Sr2Cu(BO3)2 (space group P21/c) by DFT (r2SCAN) → enthalpy of formation -2.6 eV atom⁻¹
β-MoB, neutral missing Mo atom, Mo-rich limit by DFT (r2SCAN) → E_f 2.2 eV
Cu1 La1 O1 S1 (space group P4/nmm, no. 129), Zr-for-La substitution by r²SCAN with HSE06 band edges → no. of unpaired electrons for defect charge +1 0.00, no. of unpaired electrons for defect charge 0 1, no. of unpaired electrons for defect charge -1 0.00
orthorhombic LiInSe2, Mg-for-In substitution by r²SCAN+rVV10 with HSE06 band edges → photoluminescence linewidth at room temperature for recombination of a conduction-band electron with the defect in charge state 0 0.36 eV
Au2 P4 Sr1 (space group Fddd, no. 70), (013) face, terminated by a half layer of SrAu2, with P beneath, from the bulk band edges by DFT (r2SCAN) → E_vac − E_CBM 3.9 eV
marcasite-type FeSe2 (space group Pnnm, no. 58), S-for-Se substitution by r²SCAN with HSE06 band edges → no. of unpaired electrons for defect charge +1 1, no. of unpaired electrons for defect charge 0 0.00
K2NiF4-type Ba2ZrO4, hole self-trapping by DFT (r2SCAN) → E_ST 0.50 eV, level position above the VBM 1.52 eV, lattice distortion energy 1.02 eV, hopping barrier 0.09 eV
Al5 Pd2 Sr1 (space group Immm, no. 71), (103) face, Pd-terminated, with 2 Al beneath by DFT (r2SCAN) → workfunction 3.9 eV
Na1 P1 Zn1 (space group P4/nmm, no. 129), interstitial Zn by r²SCAN with HSE06 band edges (remark: further charges may be stable) → emission FWHM at room temperature for hole capture in charge state 0 0.28 eV
Ba1 Fe4 In1 O7 (space group P2_1, no. 4), (001) face, Fe-terminated, with O beneath by r²SCAN+U → directionally averaged tensile surface stress 0.3 N/m
Au1 Y1 (space group Cmcm, no. 63), (010) face, Y-terminated, with Au beneath by DFT (r2SCAN) → workfunction 3.4 eV
Nb3 Se4 (space group P6_3/m, no. 176), (21-30) face, Nb-terminated, with Se, Se, Nb, Se, Nb, Nb, Se, Se, a half layer of Se and Se beneath by DFT (r2SCAN) → workfunction 3.8 eV
orthorhombic YAlO3, Al-on-Y antisite by r²SCAN with HSE06 band edges → emission FWHM at room temperature for hole capture in charge state -1 0.83 eV
C2H2AgClN2S2 (space group P2_12_12_1, no. 19), (010) face, terminated by H (out of NH), with Cl, S, AgC, N (out of NH) and C beneath by r²SCAN+rVV10 → outward relaxation of surface H atoms relative to the slab center 0.01 angstrom
F1 La3 Mo4 O16 (space group P-1, no. 2), Mo-on-La antisite, 2i, frac. coords. 0.28 0.66 0.11, growth conditions minimizing the defect's E_form by r²SCAN with HSE06 band edges → formation energy E_f of the defect with charge +3 for a Fermi level at the top of the valence band -5.40 eV, formation energy E_f of the defect with charge +2 for a Fermi level at the top of the valence band -3.03 eV, formation energy E_f of the defect with charge +1 for a Fermi level at the top of the valence band -0.34 eV, formation energy E_f of the defect with charge 0 for a Fermi level at the top of the valence band 2.81 eV, formation energy E_f of the defect with charge -1 for a Fermi level at the top of the valence band 7.18 eV, formation energy E_f of the defect with charge -2 for a Fermi level at the top of the valence band 11.77 eV
As4 Ba3 Si2 (space group C2/c, no. 15), Se-for-As substitution, crystallographic site 8f, atomic coordinates (0.24, 0.43, 0.25) by DD-RSH-CAM → (+1/0) level relative to the valence band maximum 1.41 eV, (+1/0) level's depth below the conduction band minimum 0.02 eV